Calculated properties

1. hexagonal MoSe2 (space group P63/mmc, #194): HSE06+D3 ΔHf -0.76 eV/atom; vs measured: formation enthalpy = -234.4 kJ/mol (298 K, fluorine combustion calorimetry)